{"formula": "Ca2SbF4", "sg": "R-3m", "xc": "r2SCAN meta-GGA", "V/N [Å3/atom]": 17.0}
{"formula": "intermetallic ScMgSn", "sg": "I4/mmm", "xc": "r2SCAN meta-GGA", "V/N [Å3/atom]": 22.9}